According to transition-state theory on rev-vdW-DF2//r2SCAN+rVV10 (no better than guessing on published processes), the initial uptake of bis(ethylcyclopentadienyl)ruthenium after the inhibitor hexamethyldisilazane (100 Pa; a layer with a one-molecule gap in each cell wherever it stays) on bare Ru(0001) versus amorphous Si3N4 with 4.3 NH2 and 4.3 NH per nm² (precursor at 10 Pa) (remark: this method missed its lab check on sticking probabilities; first steps on ideal surfaces, not a film's selectivity; one patch of a glass that a learned potential made; the slab has a lower form; this approach missed its lab check on selectivity; uptake on Ru(0001) may be too high; uptake on Si3N4 is rough) has a log10 of the ratio of the uptake rate on Ru(0001) to that on Si3N4 at 150 °C of 24.3, a log10 of the ratio of the uptake rate on Ru(0001) to that on Si3N4 at 250 °C of 20.7 and a log10 of the ratio of the uptake rate on Ru(0001) to that on Si3N4 at 350 °C of 18.2.